Simulation summary

* bare W(110) surface, reaction [C7H18NSi]* + Hf(NMe2)4 → NMe2* + [C7H18NSi]Hf(NMe2)3* (Hf(NMe2)4 = tetrakis(dimethylamido)hafnium) at a full inhibitor layer of (diethylamino)trimethylsilane (bound by SiMe3(NEt2) → SiC7H18N* + ½ H2; 2.0 per nm²), 1.48 nm² cell: r2SCAN+rVV10 (remark: an unconfirmed saddle) partial charge of the reacting W atom at the transition state from Bader analysis 0.22 e, partial charge of the reacting Hf atom at the transition state from Bader analysis 2.41 e